DFT results

Q: What does r²SCAN give for the (110) surface of ZrTa3Ga2 [Fmm2] (8.9 Å film)?
A: The computed bandgap is 0.0 eV.